DFT results

1. CH$_3$-terminated amorphous SiO$_2$ (4.1 Si-CH$_3$ nm⁻²), C atom (in a molecule with no bond to the surface; bonded to 3 H and Hf) of intact adsorbed Hf(MeCp)2Me(OMe), coverage 0.69 per nm²: r2SCAN ΔSCF on r2SCAN+rVV10 geometries (remark: not checked against measurements; one small patch, and a learned potential made the glass) initial-state part of the C 1s shift (relative to C bonded to 3 H and Hf in gaseous Hf(MeCp)2Me(OMe)) -0.16 eV, final-state (screening) part of the C 1s shift (relative to C bonded to 3 H and Hf in gaseous Hf(MeCp)2Me(OMe)) -0.59 eV
2. β-Si$_3$N$_4$(0001) (6.0 NH$_2$/nm², 6.0 NH/nm²), C atom (in C2CoNO3; bonded to O and Co; one of 2 alike) of the adsorbed product of the step Co(CO)3(NO) → Co(CO)2(NO)* + CO, coverage 0.67 per nm²: r2SCAN ΔSCF on r2SCAN+rVV10 geometries (remark: not checked against measurements; the product may have lower forms) ΔE$_{IS}$(C 1s) relative to C bonded to O and Co in gaseous Co(CO)$_3$(NO) -1.82 eV
3. Ru(0001) with 1 ML of H in fcc sites, C atom (in C16H41HfN4, which has no bond to the surface; bonded to 2 H, N and C; C-N 1.46 Å, C-C 1.53 Å; one of 5 alike) of reacted Hf(NEt2)4 (turned into C16H41HfN4 (with H from the slab, with no bond to the surface)), coverage 0.63 per nm²: r2SCAN ΔSCF on r2SCAN+rVV10 geometries (remark: not checked against measurements; other products may be lower) initial-state part of the C 1s shift (relative to C bonded to 2 H, N and C in gaseous Hf(NEt2)4, a mean over 8 such atoms, after adding the adsorbate-free surface's work function) 1.81 eV
4. clean Ge(100)-p(2×2) with buckled dimers, C atom (bonded to N and 2 C; one of 2 alike) of intact adsorbed benzotriazole, coverage 0.78 per nm²: r2SCAN ΔSCF on r2SCAN+rVV10 geometries (remark: not checked against measurements) initial-state part of the C 1s shift (relative to C bonded to N and 2 C in gaseous benzotriazole, a mean over 2 such atoms) 1.61 eV
5. (0001)-oriented hexagonal La$_2$O$_3$ with a hydroxylated surface carrying 10.0 OH sites per nm², C atom (in C6H16HfN2; bonded to 3 H and N; one of 2 alike) of the adsorbed product of the step O-H* + O-Hf(NEtMe)3* → (O)2Hf(NEtMe)2* + HNEtMe (earlier: Hf(NEtMe)4 binds at O-H and loses NEtMe as HNEtMe), coverage 0.83 per nm²: r2SCAN ΔSCF on r2SCAN+rVV10 geometries (remark: not checked against measurements; one of several forms of this termination; the surface is metastable, as it has a lower form; the product may have lower forms) ground-state (initial-state) contribution to the C 1s binding-energy shift relative to C bonded to 3 H and N in gaseous Hf(NEtMe)4, averaged over 4 such atoms -0.96 eV
6. bare TiN(100), C atom (bonded to 3 H and C; one of 4 alike) of intact adsorbed Hf(NEtMe)4, coverage 0.56 per nm²: r2SCAN ΔSCF on r2SCAN+rVV10 geometries (remark: not checked against measurements) initial-state part of the C 1s shift (relative to C bonded to 3 H and C in gaseous Hf(NEtMe)4, after adding the adsorbate-free surface's work function) 0.46 eV
7. clean Cu(111), C atom (bonded to 3 H and N; one of 6 alike) of intact adsorbed P(NMe2)3, coverage 1.14 per nm²: r2SCAN ΔSCF on r2SCAN+rVV10 geometries (remark: not checked against measurements) initial-state part of the C 1s shift (relative to C bonded to 3 H and N in gaseous P(NMe2)3, after adding the adsorbate-free surface's work function) 1.71 eV
8. clean Si$_{0.5}$Ge$_{0.5}$(100)-p(2×2) with buckled dimers, C atom (in C8H13Pt; bonded to 3 H and Pt; C-Pt 2.01 Å) of reacted Pt(MeCp)Me3 (split into C8H13Pt (on Ge and Si) and CH3 (on Si)), coverage 0.82 per nm²: r2SCAN ΔSCF on r2SCAN+rVV10 geometries (remark: not checked against measurements; one random arrangement of the alloy; other products may be lower) initial-state part of the C 1s shift (relative to C bonded to 3 H and Pt in gaseous Pt(MeCp)Me3) 2.08 eV
9. hydroxylated monoclinic ZrO2(-111), with 4.5 bridging OH per nm², C atom (bonded to 2 O and C) of intact adsorbed tBuCOOH, coverage 0.75 per nm²: r2SCAN ΔSCF on r2SCAN+rVV10 geometries (remark: not checked against measurements; at best metastable, as a reacted form is lower) initial-state part of the C 1s shift (relative to C bonded to 2 O and C in gaseous tBuCOOH) 0.75 eV
10. clean Pt(111), C atom (bonded to 3 H and C) of intact adsorbed acetic acid, coverage 0.94 per nm²: r2SCAN ΔSCF on r2SCAN+rVV10 geometries (remark: not checked against measurements) initial-state term of ΔE$_B$(C 1s) relative to C bonded to 3 H and C in gaseous AcOH (adsorbate-free work function φ added to the surface E$_B$) 1.37 eV
11. amorphous Al2O3 with 7.2 OH per nm², C atom (bonded to H and 2 N; one of 2 alike) of intact adsorbed 1,2,4-triazole, coverage 0.90 per nm²: r2SCAN ΔSCF on r2SCAN+rVV10 geometries (remark: not checked against measurements; one small patch, and a learned potential made the glass; the surface is metastable, as it has a lower form) initial-state part of the C 1s shift (relative to C bonded to H and 2 N in gaseous triazole, a mean over 2 such atoms) 0.69 eV
12. bare Co(0001), C atom (in CH3Al; bonded to 3 H and Al) of reacted AlMeCl2 (split into CH3Al (on Co) and 2 × Cl (on Co)), coverage 1.19 per nm²: r2SCAN ΔSCF on r2SCAN+rVV10 geometries (remark: not checked against measurements; other products may be lower) initial-state part of the C 1s shift (relative to C bonded to 3 H and Al in gaseous AlMeCl2, after adding the adsorbate-free surface's work function) 0.17 eV
13. fluorinated m-HfO$_2$($\bar{1}$11) slab with 18.3 F atoms per nm² of surface, C atom (bonded to 3 H and C; one of 3 alike) of intact adsorbed dicobalt hexacarbonyl tert-butylacetylene, coverage 0.76 per nm²: r2SCAN ΔSCF on r2SCAN+rVV10 geometries (remark: not checked against measurements; the surface is metastable, as it has a lower form; a bond of the surface opens) initial-state part of the C 1s shift (relative to C bonded to 3 H and C in gaseous CCTBA) 0.78 eV
14. Si(100)-(2×1):H,NH$_2$ with one of each on every dimer and all NH$_2$ along the same edge of the row, C atom (in CO2; bonded to 2 O, and to Si of the surface) of reacted CO2 (inserted into a surface Si-Si bond), coverage 0.85 per nm²: r2SCAN ΔSCF on r2SCAN+rVV10 geometries (remark: not checked against measurements; other products may be lower) initial-state contribution to the carbon 1s chemical shift from carbon with 2 bonded oxygen neighbours in CO$_2$ vapour -1.89 eV
15. bare GaAs(110), C atom (bonded to H and 2 C; one of 5 alike) of intact adsorbed aniline, coverage 0.74 per nm²: r2SCAN ΔSCF on r2SCAN+rVV10 geometries (remark: not checked against measurements) initial-state part of the C 1s shift (relative to C bonded to H and 2 C in gaseous aniline, a mean over 5 such atoms) 1.23 eV
16. clean, distorted cubic TaN(100) surface, C atom (bonded to 3 H and C; one of 2 alike) of intact adsorbed Ru(EtCp)2, coverage 0.65 per nm²: r2SCAN ΔSCF on r2SCAN+rVV10 geometries (remark: not checked against measurements; the thin slab distorts; the surface is metastable, as it has a lower form; a lower magnetic state wasn't used; partly dissociated, with a bond stretched by over 18%; the slab is probably too thin, so it may be 0.4 eV off; a bond of the surface opens) initial-state part of the C 1s shift (relative to C bonded to 3 H and C in gaseous Ru(EtCp)2, after adding the adsorbate-free surface's work function) 0.31 eV